With r2SCAN+rVV10, we obtain for peretaite (CaSb₄O₄(SO₄)₂(OH)₂·2H₂O) a bulk over shear modulus of 2.21, a longitudinal sound speed of 4.27 km/s, a transverse sound speed of 2.27 km/s, a mean sound speed of 2.54 km/s, a Debye temperature of 332 K and a minimum lattice thermal conductivity of 0.95 W/(m K).
Calculations on Cs3Tb2DyS6 (C2/m) with r2SCAN+rVV10 yield an electron mass (along a) of 0.44 m_e, an electron mass (along b) of 0.44 m_e and an electron mass (normal to the ab plane) of 0.56 m_e.
Calculations on Sb₈Se₉ (R-3m, No. 166) with r2SCAN+rVV10 yield a states at Fermi level with spin-orbit coupling of 0.04 per eV per atom.
With r²SCAN, we obtain for Gd₂Pt₃InGa₄ (Cmc2₁, No. 36) a volume of 18.8 Å³/atom.
With r²SCAN, we obtain for RbZn₂(BO₃)Br₂ (R32, No. 155) an electrons per atom (filled shells, Rb 4p) of 6.0, a band centre from the valence band top (filled shells, Rb 4p) of -8.92 eV, an electrons per atom (filled shells, Zn 3d) of 10, a band centre from the valence band top (filled shells, Zn 3d) of -4.17 eV, an electrons per atom (filled shells, B 2p) of 1.0 and a band centre from the valence band top (filled shells, B 2p) of -4.38 eV.
Calculations on CuMgNiF₆ (P4₂nm, No. 102) with r2SCAN+U yield a largest spin moment within a sphere of 1.74 μB, a mean spin splitting in the top 1 eV of filled states of 0.035 eV, a mean spin splitting in the bottom 1 eV of empty states of 0.067 eV and a best other order less best altermagnet of 0.2 meV per magnetic atom.
With r²SCAN, we obtain for Sc12Fe6Sn (Im-3) a mean Bader charge (Sc) of 1.20 e, a mean Bader charge (Fe) of -1.92 e and a mean Bader charge (Sn) of -2.54 e.
With r2SCAN shifted to the HSE06 gap, we obtain for La₄FeOS₆ (Cm, No. 8) a refractive index at 589 nm (at 15° from a) of 2.57, a refractive index at 589 nm (along b) of 2.58 and a refractive index at 589 nm (at 14° from c) of 2.75.